{"compound": "CaCu2SiS4", "space_group": "I-42m", "method": "SevenNet-0 (machine-learned potential)", "lowest zone-center optical phonon frequency (negative if imaginary) [cm^-1]": 65.42}
{"compound": "trigonal Ni3Ti2ZrSi3", "space_group": "No. 156", "system": "under biaxial strain of +1.5% in the (0001) plane", "method": "PBEsol", "lowest zone-center optical phonon frequency (negative if imaginary) [cm^-1]": 117.2}
{"compound": "tetragonal VWSi4", "space_group": "No. 129", "method": "HSE06", "formation energy [eV atom⁻¹]": -0.42}
{"compound": "monoclinic CoFBr", "space_group": "No. 11", "system": "lattice parameters set to CoFCl values", "method": "r2SCAN", "net magnetization [Bohr magnetons per atom]": 1.00}
{"compound": "orthorhombic ordered MnFeIn0.5Ga1.5", "space_group": "No. 69", "method": "PBEsol", "remark": "not the ground state", "MnFeGa2–MnFeIn2 mixing energy (P4/mmm endmembers as reference) [meV/atom]": 53.65, "Hill-averaged Poisson ratio": 0.298, "speed of sound (longitudinal, polycrystalline) [km s⁻¹]": 5.203, "isotropic aggregate V_S [km s⁻¹]": 2.793, "elastic Debye temperature θ_D [K]": 391.1}
{"compound": "trigonal Mo2Nb3HfN6", "space_group": "No. 156", "method": "r2SCAN+SOC", "atomic volume [Å³ per atom]": 10.6}
{"compound": "TiZn2", "space_group": "P-62m", "method": "PBEsol", "lowest zone-center optical phonon frequency (negative if imaginary) [cm^-1]": 107.4}
{"compound": "trigonal Ge3Ga3Sb3SeS2", "space_group": "No. 157", "system": "under uniaxial strain of +2% in the [11-20] direction", "method": "MACE-MPA-0+D3(BJ) (machine-learned potential)", "lowest zone-center optical phonon frequency (negative if imaginary) [cm^-1]": 31.93}